When the reaction Al(CH3CH(CH2)CH3)2Cl* → Al(CH3CH(CH2)CH3)Cl* + CH3CH(CH2)CH3* on Al-terminated Al3Ta(110) is calculated with harmonic transition-state theory on RPBE//rev-vdW-DF2 (remark: a pose with a barely broken bond is lower), the log10 k_f(200 °C) in s⁻¹ is 11.8, the log10 k_f(300 °C) in s⁻¹ is 12.0 and the log10 k_f(400 °C) in s⁻¹ is 12.0. When tetrakis(dimethylamido)hafnium adsorbed on a full inhibitor layer of butanal (bound by butanal → C4H7O* + ½ H2; 5.6 per nm²) on clean TiN(100) (in-plane cell area 1.78 nm²) is calculated with r2SCAN+rVV10, the closest Hf···H contact, Hf of the molecule to H of an inhibitor is 3.07 Å, the vertical distance of the precursor's Hf above the undisturbed layer's highest heavy atom is 2.2 Å and the q_Bader of the adsorbed molecule is 0.02 e. When the surface reaction AlClF2_ads → AlClF_ads + F_ads on RhAl(110), Al/Rh termination is calculated with rev-vdW-DF2 (remark: this method puts whole depositions too far uphill), the reaction energy with each species adsorbed separately is 0.54 eV. When an N atom (in C8H26N4Zr; bonded to H, 2 C and Zr; donating an H bond to O; one of 2 alike) of reacted Zr(NMe2)4 (turned into C8H26N4Zr (with H2 from the slab, on O)) on a-SiO2 (4.1 OH/nm²) (areal coverage of 0.69 per square nanometer) is calculated with HSE06 ΔSCF on r2SCAN+rVV10 geometries (remark: its lab check passed, but had no case like this; one small patch, and a learned potential made the glass; the surface is metastable, as it has a lower form; other products may be lower), the E_B(N 1s) (adsorbate-free surface E_vac = 0, calibrated to one experimental line) is 405.47 eV.